Simulation summary

We ran GGA-PBEsol on Ge2IrPt5Si (space group Amm2, #38) and found that its DOS near E_F (about ±0.2 eV) is 0.302 states/eV per atom, its Voigt–Reuss–Hill shear modulus is 43.52 GPa, its Hill-averaged Young's modulus is 122.1 GPa, its Poisson's ratio from the Hill-averaged bulk and shear moduli is 0.403, its polycrystalline P-wave velocity is 4.030 km/s and its shear sound speed (polycrystalline) is 1.625 km/s.
We ran rev-vdW-DF2 on TiSi (titanium monosilicide) (space group P4/mmm, #123) and found that its lowest q = 0 optical phonon frequency ν_opt (minus sign if imaginary) is 210.5 cm-1.